Simulation summary

r²SCAN gives Sr2Co2P2N (#12) an electric field gradient Vzz at Sr of -1.40 ×10²¹ V/m², an asymmetry parameter of the electric field gradient at Sr of 0.56, a size of the Sr NMR quadrupolar coupling CQ of 10.3 MHz, a highest ν_NQR(Sr) of 1.68 MHz, an electric field gradient Vzz at Co of -4.11 ×10²¹ V/m² and an asymmetry parameter of the electric field gradient at Co of 0.65.

r²SCAN predicts that HfMoFe4 (#216) has an electric field gradient Vzz at Hf of 0.00 ×10²¹ V/m², an electric field gradient Vzz at Mo of 0.00 ×10²¹ V/m², an electric field gradient Vzz at Fe of -4.57 ×10²¹ V/m² and an asymmetry parameter of the electric field gradient at Fe of 0.00.

r²SCAN gives ordered Hf0.5Ti1.5Zn (#123) an electric field gradient Vzz at Hf of -8.63 ×10²¹ V/m², an asymmetry parameter of the electric field gradient at Hf of 0.00, a size of the Hf NMR quadrupolar coupling CQ of 703 MHz, a highest ν_NQR(Hf) of 151 MHz, an electric field gradient Vzz at Zn of -2.28 ×10²¹ V/m² and an asymmetry parameter of the electric field gradient at Zn of 0.00.

r2SCAN+U gives MgCoMn3O8 (C2/m) an electric field gradient Vzz at Mg of -1.72 ×10²¹ V/m², an asymmetry parameter of the electric field gradient at Mg of 0.16, a size of the Mg NMR quadrupolar coupling CQ of 8.26 MHz, a highest ν_NQR(Mg) of 2.47 MHz, an electric field gradient Vzz at Co of 14.0 ×10²¹ V/m² and an asymmetry parameter of the electric field gradient at Co of 0.14.

r²SCAN gives Ni3AlSi2 (#164) an electric field gradient Vzz at Al of -0.64 ×10²¹ V/m², an asymmetry parameter of the electric field gradient at Al of 0.00, a size of the Al NMR quadrupolar coupling CQ of 2.25 MHz, a highest ν_NQR(Al) of 0.676 MHz, an electric field gradient Vzz at Si of 0.85 ×10²¹ V/m² and an asymmetry parameter of the electric field gradient at Si of 0.00.

r2SCAN+U gives BaMn(SeO4)2 (#148) an electric field gradient Vzz at Ba of 3.83 ×10²¹ V/m², an asymmetry parameter of the electric field gradient at Ba of 0.00, a size of the Ba NMR quadrupolar coupling CQ of 21.8 MHz, a highest ν_NQR(Ba) of 10.9 MHz, an electric field gradient Vzz at Mn of -0.76 ×10²¹ V/m² and an asymmetry parameter of the electric field gradient at Mn of 0.00.

r²SCAN gives V2Mo2C3 (#12) an electric field gradient Vzz at V of -0.71 ×10²¹ V/m², an asymmetry parameter of the electric field gradient at V of 0.77, a size of the V NMR quadrupolar coupling CQ of 0.886 MHz, a highest ν_NQR(V) of 0.178 MHz, an electric field gradient Vzz at Mo of -3.85 ×10²¹ V/m² and an asymmetry parameter of the electric field gradient at Mo of 0.27.

r²SCAN gives CsSmP4O12 (#14) an electric field gradient Vzz at Cs of -6.81 ×10²¹ V/m², an asymmetry parameter of the electric field gradient at Cs of 0.22, a size of the Cs NMR quadrupolar coupling CQ of 0.565 MHz and a highest ν_NQR(Cs) of 0.120 MHz.

r²SCAN predicts that Sc3Pd2Al9 (#71) has an electric field gradient Vzz at Pd of -5.00 ×10²¹ V/m², an asymmetry parameter of the electric field gradient at Pd of 0.78, a size of the Pd NMR quadrupolar coupling CQ of 79.8 MHz and a highest ν_NQR(Pd) of 21.9 MHz.

r²SCAN gives Ba2SmNbO6 (barium samarium niobate) (#225) an electric field gradient Vzz at Ba of 0.00 ×10²¹ V/m², an electric field gradient Vzz at Sm of 0.00 ×10²¹ V/m², an electric field gradient Vzz at Nb of 0.00 ×10²¹ V/m², an electric field gradient Vzz at O of -1.72 ×10²¹ V/m², an asymmetry parameter of the electric field gradient at O of 0.00 and a size of the O NMR quadrupolar coupling CQ of 1.06 MHz.

r²SCAN gives RhGa5 (#140) an electric field gradient Vzz at Rh of -0.97 ×10²¹ V/m² and an asymmetry parameter of the electric field gradient at Rh of 0.00.

r²SCAN predicts that Pb3Cd3(BO3)4 (#176) has an electric field gradient Vzz at Pb of -22.6 ×10²¹ V/m², an asymmetry parameter of the electric field gradient at Pb of 0.39, an electric field gradient Vzz at Cd of 12.6 ×10²¹ V/m² and an asymmetry parameter of the electric field gradient at Cd of 0.50.